At the LAK + Landauer transport level, Mg substituting for Ni at the Σ3 (112)[1-10] symmetric tilt grain boundary in CsCl-type NiAl (4.98 solute atoms per nm²) (remark: the same calculation in r2SCAN missed its lab check on pure metals' clean boundaries; the solute changed the boundary's structure; may not be converged) shows a segregation-induced change in GB specific resistance of 0.142 fΩ m², an area-normalized resistance of 0.448 fΩ m², an electron reflection coefficient R (mean) of 31.9 % and a Landauer conductance divided by cross-sectional area of 0.7118 ×10¹⁵ S/m². At the PBE0-D3(BJ) level, gaseous CuCl(OH2) shows a R(Cu-Cl), central atom-ligand of 2.051 Å, a R(Cu-O), central atom-ligand of 1.928 Å, an IAO net atomic charge on the central copper atom of 0.54 e and a QTAIM atomic charge q(Cu) at the central atom of 0.54 e. At the ωB97M-V/SMD//B3LYP-D4 level, Si–N bond scission by NH4⁺/HF2⁻ in water for the Si(OH)3-NH2 cluster model of silicon nitride (associative reaction path, 1 M etchant as a preformed complex, 3 added explicit waters) (remark: this method missed its lab check) shows a ΔE_el(separated reactants → reactant complex) of -69.4 kJ/mol, an electronic energy of the first saddle point (Si–F bond formation) measured from the separated reactants of -53.5 kJ/mol, a ΔE_elec of the intermediate (adduct) vs. separated reactants of -118.1 kJ/mol, a ΔE(TS2, Si–N cleavage) relative to separated reactants of -83.4 kJ/mol and a ΔE_el(separated reactants → product complex) of -111.2 kJ/mol. According to scalar-relativistic r²SCAN, an isolated pair of neutral Mo and Hg atoms (lowest electronic state found, relative to the separate atoms) (remark: not checked against measurements) has a two-body interaction energy at 1.5 Å separation of 35.41 eV, a two-body interaction energy at 1.6 Å separation of 24.30 eV, a two-body interaction energy at 1.8 Å separation of 11.34 eV, a two-body interaction energy at 2 Å separation of 4.881 eV, a two-body interaction energy at 2.2 Å separation of 1.850 eV and a two-body interaction energy at 2.4 Å separation of 0.477 eV. At the r²SCAN on r²SCAN+rVV10 geometries level, intact adsorbed acetic acid on bare Cu(111) (coverage 1.14 per nm²) shows a work function after adsorption of 3.79 eV. According to HSE06 ΔSCF on r²SCAN+rVV10 geometries, a surface In atom (bonded to 5 O, and to Cl of the adsorbate; 1.2 Å below the adsorbate-free surface's top heavy atom) beside intact adsorbed TaCl5 on amorphous InGaZnO4 with 6.9 OH groups/nm² (adsorbate coverage of 0.86 per nm²) (remark: its lab check passed, but had no case like this; one small patch, and a learned potential made the glass; the surface is metastable, as it has a lower form; its calibration, in a metal, may not carry over; at best metastable, as a reacted form is lower; a bond of the surface opens) has an In 3d5/2 binding energy (referenced to the vacuum level of the adsorbate-free surface, calibrated to one measured line) of 449.53 eV. At the PBEsol + transition-state theory with r²SCAN vibrations level, an Al(i) center in AlLi in Fd-3m, no. 227 (remark: the same calculation in r2SCAN missed its lab check on diffusion in compounds; its lowest form is Al on Li's site plus Li interstitial) shows a base-10 logarithm of the defect diffusivity in cm²/s at 300 °C of -4.4. According to transition-state theory on rev-vdW-DF2//r²SCAN+rVV10, the reaction Si2H6(g) + H* → SiH3* + SiH4(g) (exchange with a surface group; the molecule's Si atom gives one of its own H atoms to the leaving group, and takes the surface's) at a surface Si atom on H-passivated Si(001)-(2×1) with −1.5% biaxial in-plane strain (2.29 nm² surface cell) (remark: not checked against measurements) has a log10 of the gas-surface reaction rate in s⁻¹ per free site at a reactant gas pressure of 1 Torr and 400 °C of -8.5, a log10 of the gas-surface reaction rate in s⁻¹ per free site at a reactant gas pressure of 1 Torr and 600 °C of -5.9, a log10 of the gas-surface reaction rate in s⁻¹ per free site at a reactant gas pressure of 1 Torr and 800 °C of -4.3, a log10 of the gas-surface reaction rate in s⁻¹ per free site at a reactant gas pressure of 1 Torr and 1000 °C of -3.1, a log₁₀ of the first-order rate constant for reaction from the adsorbed state, in s⁻¹, at 400 °C of -0.1 and a log₁₀ of the first-order rate constant for reaction from the adsorbed state, in s⁻¹, at 600 °C of 2.8. At the DFT-PBEsol level, (La, Sc) co-substituted perovskite CaTiO3 (2 La on Ca sites and 2 Sc on Ti sites per 8 formula units) (space group P1, single quasi-random configuration, relaxed stress-free cell, referred to pseudocubic axes a ≤ b ≤ c) (remark: the same calculation in PBEsol on the r2SCAN+rVV10 structure missed its lab check) shows an ion-clamped dielectric constant in the a direction of 5.72, a bb component of the electronic dielectric tensor of 5.67 and a clamped-ion dielectric constant in the c direction of 5.61. According to r²SCAN ΔSCF on r²SCAN+rVV10 geometries, a surface Mo atom (bonded to 10 Mo, and to Br of the adsorbate; level with the adsorbate-free surface's top heavy atom; one of 6 alike) beside reacted Br2 (split into 2 × Br (on Mo)) on clean Mo(110) surface (adsorbate coverage of 0.89 per nm²) (remark: other products may be lower) has a Mo 3d5/2 core-electron binding energy (CEBE) from E_F on a scale anchored to one measured line of 227.72 eV, a XPS chemical shift of Mo 3d5/2 from the substrate component of -0.17 eV, an initial-state component of the Mo 3d5/2 binding energy shift with respect to the substrate line of -0.02 eV and a Mo 3d5/2 final-state shift vs. the substrate line of -0.15 eV. According to rev-vdW-DF2, aluminum cluster containing 6 atoms on alpha-cristobalite SiO2(101), single silanol density 4.9 per nm² (lowest total energy among the structures sampled, no cluster-surface reaction) (remark: the same calculation in r2SCAN+rVV10 missed its lab check; may include a change of the surface itself; rests on an intact structure that is metastable against reacting with the surface) has a binding energy per atom relative to isolated adatoms (positive = bound) of 1.38 eV, an adatom detachment energy (one atom, final state an isolated adatom) of 2.22 eV, a formation energy per atom relative to the bulk metal of 1.27 eV, a per-atom atomization energy of the supported cluster, to free atoms and the bare surface of 2.08 eV, a dissociation energy into adsorbed 4-atom and 2-atom clusters of 3.14 eV and a dissociation energy into adsorbed 3-atom and 3-atom clusters of 2.94 eV. At the transition-state theory on CCSD(T)//PBE0-D3(BJ) level, the gas-phase reaction Ir(Me-amd)(cod) + NH3 → Ir(NH2)(cod) + HMe-amd (Me-amd: N,N'-dimethylacetamidinato, cod: 1,5-cyclooctadiene) (remark: not checked against measurements; the saddle lies below the separated products; a species has a lower, rearranged form; the reactants first form a complex; the barrier from the reactants' complex may be much higher) shows a log10(k′/s⁻¹), with k′ the pseudo-first-order rate constant at 100 Pa co-reactant and 200 °C of -8.6, a log10(k′/s⁻¹), with k′ the pseudo-first-order rate constant at 100 Pa co-reactant and 300 °C of -5.5 and a log10(k′/s⁻¹), with k′ the pseudo-first-order rate constant at 100 Pa co-reactant and 400 °C of -3.2. According to ωB97X-D3(BJ), gaseous Sn(OH)(dmap)⁺ (doublet, cation of: (1-dimethylamino-2-propoxo)(hydroxo)tin) has a Hirshfeld charge on Sn of 0.74 e, a Hirshfeld charge on the hydroxyl group of -0.13 e, a Hirshfeld charge on the 1-dimethylamino-2-propoxo ligand of 0.39 e, a Hirshfeld spin density on Sn of 0.57, a spin population (Hirshfeld) of the hydroxido ligand of 0.19 and a Hirshfeld spin population on the 1-dimethylamino-2-propoxo ligand of 0.25. At the transition-state theory on ωB97M-V//r²SCAN+rVV10 level, the reaction Hf(NMe2)4 → HfC8H24N4(H)* (in which the surface's O-H bond parts, with what it took from the surface in brackets; Hf(NMe2)4 = tetrakis(dimethylamido)hafnium) at a full inhibitor layer of butylamine (bound by BuNH2 + OH* → C4H10N* + H2O; 4.2 per nm²), less one molecule per cell, on amorphous HfO2 with 6.7 OH per nm² (1.19 nm² cell, gas at 10 Pa) (remark: not checked against measurements; from a constrained structure, not a true saddle; one patch of a glass that a learned potential made; the product can fall back, so it assumes a further step that takes 1 s; the top may be a constrained point on the way into the layer; with estimated vibrations) shows a log10(net TOF / s⁻¹) at 150 °C, without competing reactions of -8.7, a log10(net TOF / s⁻¹) at 250 °C, without competing reactions of -11.1 and a log10(net TOF / s⁻¹) at 350 °C, without competing reactions of -12.6. At the ωB97M-V/SMD//B3LYP-D4 level, the intermediate in the aqueous cleavage of the Si-O bond of Si(OH)2F-OSiH3 (a cluster model of SiO2) by F⁻ with NH4⁺ (3 further explicit waters, etchant at 1 mol/L, its parts already together, associative path; at this point: adduct) shows a Wiberg bond index of the Si–O bond to the leaving group of 0.67, an IAO net charge q(Si) of the central atom of 1.95 e and a leaving-oxygen IAO charge of -1.03 e. According to rev-vdW-DF2, adsorbed CCH2CH2C on Ir(211) has a sum of net atomic Bader charges over the adsorbate of -0.43 e, a work-function difference between the surface with and without the adsorbate, one adsorbate per 1.09 nm² of -0.55 eV and a maximum harmonic vibrational wavenumber of the adsorbate of 2962 cm-1. According to DFT (r2SCAN), an O atom (bonded to 1 In and 2 Ga; to 2 In and 2 Ga without the defect; 3.28 Å from the defect) at an O vacancy holding one H (charge -1; as H on metal; the missing O was bonded to 2 In, 1 Ga and 1 Zn; nearest metals In at 2.1 Å, Zn at 2.1 Å, Ga at 2.1 Å, In at 2.2 Å and Zn at 3.3 Å) in In-Ga-Zn oxide (amorphous, 2:1:3 metal atomic ratio) (remark: not checked against measurements; a learned potential made the glass; metals trap two of the electrons, and in HSE06 such forms are almost never as stable as charge +1; includes a lasting rearrangement of the glass; without the cell's charged background, about 0.2 eV higher per unit of positive charge; with the core hole its sign may differ) has an O 1s binding energy shift without final-state effects, relative to the O average in the defect-free film of -0.43 eV and an O 1s BE shift (initial state only, same atom, defective minus pristine) of -0.21 eV. At the DFT (r2SCAN) level, wurtzite Ga0.75Sc0.25N with Al on 50% of the cation sites (stress-free, one quasi-random Al24Sc12Ga12N48 cell, uniform polarization reversal through the layered hexagonal structure) (remark: not checked against measurements) shows a ferroelectric switching barrier of 183.2 meV per formula unit and an energy difference between the reversed and initial states at fixed dopant positions of 2.8 meV per formula unit. At the a mean-field microkinetic model on rev-vdW-DF2 (worse than guessing on published processes) level, thermal ALD of NiSi on Ni/Si-terminated NiSi(111) from Ni(dmap)2, then SiH3Cl (doses: 10 Pa for 2 s then 100 Pa for 10 s, with 5 s purges, dmap: 1-dimethylamino-2-propoxide) (remark: this model missed its lab check; the precursor already loosens a ligand as it lands; the model has no sink for the precursor's carbon, so any that stays limits growth; saturation is unsure, as dense layers rebuild the surface; no growth of NiSi, with solid C favoured; that may be false, as this functional puts deposition too far uphill; not yet steady) shows a net Ni GPC at 200 °C of 0.00 atoms/nm² and a net Si GPC at 200 °C of 0.00 atoms/nm². According to r²SCAN+rVV10, α-Al2O3(0001) following HF adsorption on the bare surface to θ = 7.3 nm⁻² (1.37 nm² surface cell) (remark: a rebuilt layer, which a real surface needn't reach) has an average Bader charge on added H atoms coordinated to 1 O of 0.64 e and a mean H-O bond length for added H bonded to 1 O of 0.979 Å. According to RPBE//rev-vdW-DF2, the reaction Ti(N(CH3)2)2(NH3)* → Ti(N(CH3)2)(NH3)* + N(CH3)2* on N/Ti-terminated TiN(100) (remark: this method puts whole depositions too far uphill) has a reaction energy relative to isolated adsorbed species, without coadsorbate interactions of 1.06 eV. According to DFT (r2SCAN), HfO2 (polar orthorhombic Pca2₁) doped with Sr on 3.12% of the cation sublattice and charge-balanced by vacancies on 1.56% of O sites (+2% biaxial strain relative to the polar phase's (111) plane, lowest-energy orientation for this phase, one Hf31SrO63 SQS cell) (remark: not checked against measurements) has a smallest of the three pseudocubic lattice parameters of 5.077 Å, an intermediate-length cell edge in the pseudocubic setting of 5.115 Å and a longest pseudocubic lattice constant of 5.308 Å. At the transition-state theory on PBE0-D3(BJ) level, the gas-phase reaction Ti(OMe)4 + H2S → Ti(OMe)3(SH) + MeOH (remark: not checked against measurements; the saddle lies below the separated products; the barrier from the reactants' complex may be much higher) shows a log10(k′/s⁻¹), with k′ the pseudo-first-order rate constant at 100 Pa co-reactant and 200 °C of -0.4, a log10(k′/s⁻¹), with k′ the pseudo-first-order rate constant at 100 Pa co-reactant and 300 °C of 0.1 and a log10(k′/s⁻¹), with k′ the pseudo-first-order rate constant at 100 Pa co-reactant and 400 °C of 0.5. At the rev-vdW-DF2 level, the reaction Ru(CH2C(CH)CH2)* → Ru* + CH2C(CH)CH2* on Al-terminated RuAl(100) (remark: this method missed its lab check) shows an activation energy from the adsorbed reactant of 0.81 eV. According to rev-vdW-DF2, SiF2N(CH3)2 adsorbed on Si-terminated C54-TiSi2(111) (remark: this method missed its lab check) has an E_form relative to CH4, NH3, SiH4, HF and H2 gases of -2.34 eV. According to ωB97M-V//r²SCAN+rVV10, the reaction AlH2* + F* + SiH4(g) → AlH3* + SiH3F(g) at the added Al atom (originally bonded to 5 F) on α-AlF3(01-12) with one added AlF3 unit (1.92 nm² cell) (remark: not checked against measurements; a state may be metastable) has a reaction energy ΔE for taking up the ligand of 1.20 eV. According to RPBE, Mo substituting for Si at the coincidence interface of tetragonal MoSi2(110) with bcc Ta(110) (one antisite atom in 1.06 nm², cells matched 3:7 at the surfaces, in-plane twist 24.7°, Ta strains 1.4% and -3.1%) (remark: the same calculation in r2SCAN missed its lab check; an idealized interface, with no sites tried inside the Ta; the conductor would break within itself first) has a change in work of separation per antisite atom (Rice–Wang), antisite on the Ta fracture surface, negative for embrittlement of 0.69 eV. At the RPBE//rev-vdW-DF2 level, the Hf(NH3)Br4 adsorbate on the Hf/N-terminated HfN(100) facet (remark: the same calculation in rev-vdW-DF2 missed its lab check; the program warned about an electronic state) shows an E_f (vs. Hf(s), HBr(g), NH3(g), H2(g)) of -8.83 eV. At the PBE0-D3(BJ)//ωB97X-D3(BJ) level, the gas-phase dissociative ionization e⁻ + Cu(acac) → Cu⁺ + acac + 2 e⁻ (acac: acetylacetonato) (remark: not checked against measurements) shows a 0 K thermochemical threshold energy of 11.23 eV. According to hybrid DFT (HSE06), an O(P) center in GaP (charge 0, spin 1/2, about C3v symmetry, nucleus: Ga with 3 P at 2.36 Å, with the most spin) has a net spin within the atom's Voronoi cell of 0.387 electrons, a site-projected net spin of s character (PAW sphere) of 0.106 electrons, a local p-channel spin population (PAW-sphere projection) of 0.201 electrons and a d contribution to the site's PAW-sphere spin magnetisation of -0.002 electrons. At the CCSD(T)//ωB97X-D3(BJ) level, gaseous GaI2 (name: gallium diiodide) (remark: not checked against measurements; probably a little low, as the bonds to iodine come out too short) shows a vertical EA of 2.47 eV and a VDE of the anion of 3.50 eV. According to DD-PBE0 on HSE06 geometries, a nearest-neighbor Al(Si)–Vac(N) pair in Si2N2O in Cmc2_1, no. 36 (charge -1, spin 1/2, about C1 symmetry, nucleus: Si with 1 O at 1.65 Å and 2 N at 1.74 to 1.77 Å, 2.99 Å from the atom with the most spin) has a net spin within the atom's Voronoi cell of 0.289 electrons.